First-principles data

With PBE0-D3(BJ)/SMD//B3LYP-D4, we obtain for Si–N bond cleavage by aqueous H2F3⁻ in the silicon nitride cluster model Si(OH)3-NHSi(OH)3 (1 M etchant, 3 more waters treated explicitly, associative channel) (remark: this method missed its lab check; ωB97M-V's Si-N barriers are far below those from measured etch rates) a free energy of activation ΔG_act (25 °C, max. rise from reactants or any prior minimum) of 40.2 kJ mol⁻¹ and a log10 of the per-bond transition state theory rate in s⁻¹ at 25 °C in 1 M etchant of 5.7.

Calculations on the wet-etch step in which aqueous HF2⁻ breaks the Si-O bond of the SiO2 cluster model Si(OSiH3)(OH)2-OSiH3 (1 M etchant, 6 more waters treated explicitly, associative channel) with PBE0-D3(BJ)/SMD//B3LYP-D4 (remark: this method missed its lab check) yield a free energy of activation ΔG_act (25 °C, max. rise from reactants or any prior minimum) of 45.9 kJ mol⁻¹ and a log10 of the per-bond transition state theory rate in s⁻¹ at 25 °C in 1 M etchant of 4.7.

Calculations on the aqueous cleavage of the Ge-N bond of GeF3-NHGe(OH)3 (a cluster model of the oxidised surface of a nitride of Ge) by H2O2 (keeping its O-O bond) (3 further explicit waters, etchant at 1 mol/L, an alternative to the lowest path found, associative path) with PBE0-D3(BJ)/SMD//B3LYP-D4 (remark: this method missed its lab check; rough, as a constrained structure stands in for a saddle) yield a free energy of activation ΔG_act (25 °C, max. rise from reactants or any prior minimum) of 51.9 kJ mol⁻¹.

Calculations on the aqueous cleavage of the Si-Si bond of SiH3-SiH3 (a cluster model of silicon) by HF2⁻ (1 further explicit water, etchant at 1 mol/L, associative path) with DLPNO-CCSD(T)/CBS//B3LYP-D4 plus ωB97M-V/SMD solvation (remark: this method missed its lab check; with so few waters the barrier may be far off) yield a free energy of activation ΔG_act (25 °C, max. rise from reactants or any prior minimum) of 106.2 kJ mol⁻¹ and a log10 of the per-bond transition state theory rate in s⁻¹ at 25 °C in 1 M etchant of -5.8.

With LC-ωPBE-D3(BJ)/SMD//B3LYP-D4, we obtain for the aqueous cleavage of the Si-Sb bond of SiH2(OH)-SbH2 (a cluster model of antimony-doped silicon) by water (helped by NH3) (3 further explicit waters, etchant at 1 mol/L, an alternative to the lowest path found, direct path with no adduct) (remark: this method missed its lab check) a free energy of activation ΔG_act (25 °C, max. rise from reactants or any prior minimum) of 62.5 kJ mol⁻¹.

Calculations on Ge–O bond cleavage in Ge(OH)3-OH by H2O in the aqueous phase (neat H₂O, associative path, 3 added explicit H₂O) with PBE0-D3(BJ)/SMD//B3LYP-D4 (remark: this method missed its lab check) yield a free energy of activation ΔG_act (25 °C, max. rise from reactants or any prior minimum) of 57.2 kJ mol⁻¹ and a log10(k_Eyring/s⁻¹) per bond at 25 °C in pure water of 2.8.

With ωB97M-V/SMD//B3LYP-D4, we obtain for the aqueous cleavage of the Sc-N bond of Sc(OH)2(H2O)-NHSc(OH)2(H2O) (a cluster model of ScN) by H2O2 (keeping its O-O bond) (3 further explicit waters, etchant at 1 mol/L, a path on which the metal first binds the new group) (remark: this method missed its lab check; the metal has fewer neighbors than in many solids, so may react far more easily than its film; the metal may hold too few waters; ωB97M-V's barriers on metals are below measured ones; forms with a further bridge, which can be much lower, were left out) a ΔG‡ at 25 °C (maximum rise in G from the reactants or any prior on- or off-path minimum) of 56.3 kJ mol⁻¹ and a log10 of the per-bond transition state theory rate in s⁻¹ at 25 °C in 1 M etchant of 2.9.

Calculations on HF-promoted hydrolysis of the Si-O linkage of Si(OH)3-OH in water (1 M etchant, 3 more waters treated explicitly, associative channel) with ωB97M-V/C-PCM//B3LYP-D4 (remark: this method missed its lab check) yield a free energy of activation ΔG_act (25 °C, max. rise from reactants or any prior minimum) of 85.7 kJ mol⁻¹ and a log10 of the per-bond transition state theory rate in s⁻¹ at 25 °C in 1 M etchant of -2.2.

Calculations on the Ge-Ge bond scission of the Ge model cluster GeH(GeH3)2-GeH3 by HF in the presence of H3O⁺ in water (3 further explicit H2O molecules, [etchant] 1 M, preassociated, dissociative path) with LC-ωPBE-D3(BJ)/SMD//B3LYP-D4 (remark: this method missed its lab check; ωB97M-V's barriers for Ge and SiGe are far above those from measured etch rates) yield a free energy of activation ΔG_act (25 °C, max. rise from reactants or any prior minimum) of 175.2 kJ mol⁻¹ and a log10 k (Eyring, per bond, k in s⁻¹, 25 °C, 1 M preassociated etchant) of -17.9.

With DLPNO-CCSD(T)/CBS//B3LYP-D4 plus ωB97M-V/SMD solvation, we obtain for the aqueous oxidation of the Si-Si bond of SiF3-SiH2PH2 (a cluster model of phosphorus-doped silicon) by HO2⁻ (reactants plus 3 explicit H2O, etchant conc. 1 M, multistep oxidative route) (remark: this method missed its lab check) a free energy of activation ΔG_act (25 °C, max. rise from reactants or any prior minimum) of 22.5 kJ mol⁻¹ and a log10 of the per-bond transition state theory rate in s⁻¹ at 25 °C in 1 M etchant of 8.8.

With ωB97M-V/SMD//B3LYP-D4, we obtain for the aqueous cleavage of the Si-N bond of Si(OPO(OH)2)(OH)2-NHSiH3 (a cluster model of nitride in phosphoric acid) by OH⁻ with N(CH3)4⁺ (3 further explicit waters, etchant at 1 mol/L, its parts already together, an alternative to the lowest path found, associative path) (remark: this method missed its lab check; ωB97M-V's Si-N barriers are far below those from measured etch rates) a free energy of activation ΔG_act (25 °C, max. rise from reactants or any prior minimum) of 60.7 kJ mol⁻¹.

Calculations on the aqueous cleavage of the Ge-Ge bond of Ge(OH)-Ge at a corner of a ten-atom cage cut from germanium and capped with H, as on a (111) face (a cluster model of germanium) by F⁻ (direct reaction in 1 M etchant without forming an adduct, 3 extra explicit solvent waters) with r2SCAN-D4/SMD//B3LYP-D4 (remark: this method missed its lab check; ωB97M-V's barriers for Ge and SiGe are far above those from measured etch rates) yield a free energy of activation ΔG_act (25 °C, max. rise from reactants or any prior minimum) of 121.7 kJ mol⁻¹ and a log10 of the per-bond transition state theory rate in s⁻¹ at 25 °C in 1 M etchant of -8.5.

With PBE0-D3(BJ)/SMD//B3LYP-D4, we obtain for Si–O bond cleavage in Si(OH)F2-OSiH3 (a cluster model of SiO2) by HF in aqueous solution (no explicit water beyond the model, etchant concentration 1 mol·L⁻¹, associative mechanism) (remark: this method missed its lab check) a free energy of activation ΔG_act (25 °C, max. rise from reactants or any prior minimum) of 96.0 kJ mol⁻¹ and a log10 of the per-bond transition state theory rate in s⁻¹ at 25 °C in 1 M etchant of -4.0.

With ωB97M-V/SMD//B3LYP-D4, we obtain for Si–C bond cleavage in the SiC or SiCO cluster model Si(OH)2F-CH2SiH3 by H3PO4 in aqueous solution (1 M etchant, 3 more waters treated explicitly, associative channel) (remark: this method missed its lab check) a free energy of activation ΔG_act (25 °C, max. rise from reactants or any prior minimum) of 165.1 kJ mol⁻¹, a log10 of the per-bond transition state theory rate in s⁻¹ at 25 °C in 1 M etchant of -16.1 and a decimal logarithm of the second-order Eyring rate coefficient per bond in dm³ mol⁻¹ s⁻¹ at 25 °C and infinite dilution of -16.1.

With ωB97M-V/SMD//B3LYP-D4, we obtain for the aqueous cleavage of the Si-H bond of SiH2(OH)-H by water (3 further explicit waters, in pure water, an alternative to the lowest path found, direct path with no adduct) (remark: this method missed its lab check) a free energy of activation ΔG_act (25 °C, max. rise from reactants or any prior minimum) of 110.8 kJ mol⁻¹.

Calculations on the aqueous cleavage of the Si-O bond of Si(OH)2-O in the ring Si(OH)2O(SiH2O)4 (a cluster model of SiO2) by two HF (reactants plus 3 explicit H2O, preformed etchant complex conc. 1 M, associative mechanism) with ωB97M-V/SMD//B3LYP-D4 (remark: this method missed its lab check) yield a free energy of activation ΔG_act (25 °C, max. rise from reactants or any prior minimum) of 50.5 kJ mol⁻¹ and a log10 k (Eyring, per bond, k in s⁻¹, 25 °C, 1 M preassociated etchant) of 4.0.

Calculations on the aqueous cleavage of the Si-Ge bond of SiH(OH)2-GeH3 (a cluster model of SiGe) by F⁻ with NH4⁺ (3 further explicit waters, etchant at 1 mol/L, its parts already together, associative path) with LC-ωPBE-D3(BJ)/SMD//B3LYP-D4 (remark: this method missed its lab check; ωB97M-V's barriers for Ge and SiGe are far above those from measured etch rates) yield a free energy of activation ΔG_act (25 °C, max. rise from reactants or any prior minimum) of 52.7 kJ mol⁻¹ and a log10 k (Eyring, per bond, k in s⁻¹, 25 °C, 1 M preassociated etchant) of 3.6.

Calculations on the H3PO4-induced splitting of the Si–N bond in a water-solvated silicon nitride cluster (SiF3-NHSiH3) (1 M etchant, 4 more waters treated explicitly, associative channel) with r2SCAN-D4/SMD//B3LYP-D4 (remark: this method missed its lab check; another path, with a much lower barrier, may be taken instead; ωB97M-V's Si-N barriers are far below those from measured etch rates) yield a free energy of activation ΔG_act (25 °C, max. rise from reactants or any prior minimum) of 40.7 kJ mol⁻¹ and a log10 of the per-bond transition state theory rate in s⁻¹ at 25 °C in 1 M etchant of 5.7.

Calculations on the aqueous cleavage of the Si-O bond of Si(C2H5)(CH3)2-OSiH3 (a cluster model of a silylated oxide or low-k film) by F⁻ (3 further explicit waters, etchant at 1 mol/L, associative path) with r2SCAN-D4/SMD//B3LYP-D4 (remark: this method missed its lab check) yield a free energy of activation ΔG_act (25 °C, max. rise from reactants or any prior minimum) of 91.1 kJ mol⁻¹ and a log10 of the per-bond transition state theory rate in s⁻¹ at 25 °C in 1 M etchant of -3.2.

Calculations on aqueous-phase Si–Br bond breaking by F⁻ attack on a Si(SiH3)3–Br cluster representing silicon after halogen etching (1 M etchant, 4 more waters treated explicitly, associative channel) with r2SCAN-D4/SMD//B3LYP-D4 (remark: this method missed its lab check; rough, as its top isn't a saddle) yield a free energy of activation ΔG_act (25 °C, max. rise from reactants or any prior minimum) of 25.7 kJ mol⁻¹ and a log10 of the per-bond transition state theory rate in s⁻¹ at 25 °C in 1 M etchant of 8.3.

Calculations on In–As bond cleavage in In(OH)2(H2O)-AsH2 (a cluster model of InAs) by HF in aqueous solution (explicit solvation by 2 extra H2O, etchant conc. 1 M, alternate mechanism to the lowest found, via initial addition of the new ligand to the metal) with ωB97M-V/C-PCM//B3LYP-D4 (remark: this method missed its lab check; rough, as a constrained structure stands in for a saddle; the metal has fewer neighbors than in many solids, so may react far more easily than its film; the metal may hold too few waters; ωB97M-V's barriers on metals are below measured ones) yield a free energy of activation ΔG_act (25 °C, max. rise from reactants or any prior minimum) of 117.9 kJ mol⁻¹.

With LC-ωPBE-D3(BJ)/SMD//B3LYP-D4, we obtain for aqueous Si–Si oxidation with ClO⁻ as the oxidant at the Si(OH)2-Si edge unit of a Si(100) cluster model (ten-atom Si cage, dangling bonds saturated with hydrogen) (extra explicit H2O: 3, etchant: 1 mol/L, mechanism: one-step oxidation) (remark: this method missed its lab check; only the oxidant's O transfer was searched, and its Cl transfer may be much faster) a free energy of activation ΔG_act (25 °C, max. rise from reactants or any prior minimum) of 43.9 kJ mol⁻¹ and a log10 of the per-bond transition state theory rate in s⁻¹ at 25 °C in 1 M etchant of 5.1.

Calculations on the aqueous reaction of HF2⁻ and NH4⁺ with Si(NH2)(OH)2-NHSiH3 (a model cluster for Si3N4) that breaks the Si–N bond (with 3 extra waters treated explicitly, 1 mol L⁻¹ preassembled etchant, via an associative path other than the lowest path identified) with ωB97M-V/SMD//B3LYP-D4 (remark: this method missed its lab check; ωB97M-V's Si-N barriers are far below those from measured etch rates) yield a free energy of activation ΔG_act (25 °C, max. rise from reactants or any prior minimum) of 52.7 kJ mol⁻¹.

Calculations on the aqueous oxidation of the Si-H bond of SiH-H on an edge of a ten-atom cage cut from silicon and capped with H, as on a (100) face (a cluster model of silicon) by peracetic acid (3 further explicit waters, etchant at 1 mol/L, an alternative to the lowest path found, one-step oxidation) with r2SCAN-D4/SMD//B3LYP-D4 (remark: this method missed its lab check) yield a free energy of activation ΔG_act (25 °C, max. rise from reactants or any prior minimum) of 85.3 kJ mol⁻¹.